gas-phase dissociation HfF(NMe2)2⁻ → Hf(NMe2)2 + F⁻ / ωB97M-V//ωB97X-D3(BJ) (remark: not checked against measurements) / E_diss at 0 K: 3.68 eV
gas-phase dissociation AlCl(NMe2)⁻ → Al(NMe2) + Cl⁻ / ωB97M-V//ωB97X-D3(BJ) (remark: not checked against measurements) / E_diss at 0 K: 1.46 eV
gas-phase dissociation Se(OEt)2⁺ → Se(OEt)⁺ + OEt / ωB97M-V//ωB97X-D3(BJ) (remark: not checked against measurements; a structure keeps a stray imaginary mode) / E_diss at 0 K: 2.87 eV
the gas-phase dissociation Ti(OMe)3(SMe)⁻ → Ti(OMe)2(SMe)⁻ + OCH3 / ωB97M-V//ωB97X-D3(BJ) (remark: not checked against measurements) / E_diss at 0 K: 4.40 eV